First-principles data

formula & space group & functional & result \\
\hline
Cs3AgF5 & P4/mbm & DFT (r2SCAN) & main component V_zz of the EFG tensor at Ag 5.27 ×10²¹ V/m²; EFG asymmetry (Ag) 0.46 \\
intermetallic La6AgAu3 & P21/m & DFT (r2SCAN) & main component V_zz of the EFG tensor at Ag 7.27 ×10²¹ V/m²; EFG asymmetry (Ag) 0.57 \\
ZnGe13Si17P & Pm & DFT (r2SCAN) & main component V_zz of the EFG tensor at Zn 1.86 ×10²¹ V/m²; EFG asymmetry (Zn) 0.90; absolute value of the nuclear quadrupole coupling constant of zinc 5.50 MHz; frequency of the uppermost Zn NQR line 1.48 MHz; main component V_zz of the EFG tensor at P -5.67 ×10²¹ V/m²; EFG asymmetry (P) 0.96 \\
strontium copper plutonium sulfide SrCuPuS3 & Cmcm & DFT (r2SCAN) & main component V_zz of the EFG tensor at Sr 2.78 ×10²¹ V/m²; EFG asymmetry (Sr) 0.95; absolute value of the nuclear quadrupole coupling constant of strontium 20.5 MHz; frequency of the uppermost Sr NQR line 3.15 MHz; main component V_zz of the EFG tensor at Cu -1.38 ×10²¹ V/m²; EFG asymmetry (Cu) 0.71 \\